DFT results

Crystal, Symmetry, Case, Functional, Remark, Surface energy per unit area [J m-2]
(100) MoCs2OF5 surface, #107, 12.9 Å thick film, DFT (PBEsol), -, 0.12
(100) TlThTe2Br surface, #11, 9.1 Å thick film, r2SCAN meta-GGA, -, 0.08
(010) ScSbTe3 surface, #62, 8.4 Å thick film, DFT (PBEsol), -, 0.43
V-Zn-Ga compound VZnGa2, #119, "(100)-oriented surface, 7.3 Å thick film", DFT-LDA, doubtful: it includes the strain energy of another functional's geometry, 2.29
BeOsSi, I4mm, "(110) surface, 10.5 Å film", PBEsol+SOC, doubtful: it includes the strain energy of another functional's geometry, 2.41
(100) Hg4CdSSe4 surface, #119, 6.4 Å thick film, DFT (PBEsol), -, 0.26
Pt-Sn-Bi compound Pt2SnBi, #59, "(001)-oriented surface, 14.8 Å thick film", r2SCAN meta-GGA, -, 0.54
Co-Pt-Al compound CoPt2Al4, #166, "(0001)-oriented surface, 13.5 Å thick film", DFT (PBEsol), -, 1.51
Sr-Au compound Sr2Au, #58, "(001)-oriented surface, 9.0 Å thick film", optB88-vdW, doubtful: it includes the strain energy of another functional's geometry, 0.60
Ni-Cu-Al compound Ni2CuAl3, #123, "(110)-oriented surface, 6.1 Å thick film", DFT-LDA, doubtful: it includes the strain energy of another functional's geometry, 1.76
rubidium lanthanum selenide (RbLaSe2), #166, "(11-20)-oriented surface, 4.4 Å thick film", r²SCAN+D3(BJ), -, 0.58
Np-Ni-In compound Np2Ni2In, #127, "(100)-oriented surface, 3.5 Å thick film", DFT (PBEsol), not the ground state, 1.63
(010) germanium dioxide surface, #9, 8.9 Å thick film, MACE-MPA-0+D3(BJ) (machine-learned potential), "doubtful: the cells may differ in a second way, such as a distortion that only some of them made, so their differences needn't come from the stated change", 0.85
Ti-Ta-Mo compound TiTa2Mo6, #162, "(10-10)-oriented surface, 13.3 Å thick film", BEEF-vdW, doubtful: it includes the strain energy of another functional's geometry, 2.80
W-Ni compound WNi2, #191, "(10-10)-oriented surface, 3.5 Å thick film", DFT-LDA, doubtful: it includes the strain energy of another functional's geometry, 3.41
(100) CuDyOSe surface, #129, 3.8 Å thick film, DFT (PBEsol), not the ground state, 0.66
Ca-Mg-In-Ga compound Ca3Mg3In2Ga, #189, "(10-10)-oriented surface, 13.7 Å thick film", PET-OMat-S (machine-learned potential), -, 0.73
Ti-Ru-Ni-Al compound Ti3Ru3Ni2Al2, #38, "(010)-oriented surface, 6.2 Å thick film", r²SCAN+rVV10, -, 2.63
potassium vanadium bromide (K2VBr6), #12, "(001)-oriented surface, 17.8 Å thick film", PET-OMat-S (machine-learned potential), -, 0.04
zirconium titanium nitride (ZrTiN2), #164, "(10-10)-oriented surface, 9.0 Å thick film", HSE06 hybrid DFT, doubtful: it includes the strain energy of another functional's geometry, 2.45
lanthanum hafnium arsenide (La4HfAs5), #79, "(100)-oriented surface, 9.4 Å thick film", SevenNet-l3i5 (machine-learned potential), -, 0.77
Fe-Co-Pt compound FeCo4Pt5, #47, "(110)-oriented surface, 4.3 Å thick film", EAM (force field), doubtful, 2.43
Pd-Cu compound PdCu4, #12, "(010)-oriented surface, 5.5 Å thick film", r2SCAN meta-GGA, -, 1.73
potassium gold sulfide (KAuS3), #15, "(001)-oriented surface, 13.8 Å thick film", HSE06 hybrid DFT, -, 0.06
Ga3B2NP4, R3m, "(11-20) surface, 5.2 Å film", r2SCAN meta-GGA, -, 0.97
rubidium mercury oxide (Rb2HgO2), #139, "(110)-oriented surface, 11.6 Å thick film", PBEsol+D3(BJ), doubtful: it includes the strain energy of another functional's geometry, 0.35
Ti-Ir-Au compound Ti4IrAu, #123, "(110)-oriented surface, 6.4 Å thick film", DFT (PBEsol), -, 2.22
(10-11) calcium titanate surface, #148, 8.7 Å thick film, DFT-LDA, doubtful: it includes the strain energy of another functional's geometry, 1.22
PtAu, P63/mmc, "(10-10) surface, 7.3 Å film", HISS, doubtful: it includes the strain energy of another functional's geometry, 1.25
Sr2PtZn, P21/m, "(010) surface, 4.4 Å film", r2SCAN meta-GGA, -, 0.59
Mg-Y-Zn-Al compound Mg3Y3Zn2Al, #189, "(10-10)-oriented surface, 13.1 Å thick film", PET-OMat-S (machine-learned potential), -, 1.12
(100) Zn4CdSeTe4 surface, #44, 4.3 Å thick film, BEEF-vdW, doubtful: it includes the strain energy of another functional's geometry, 0.23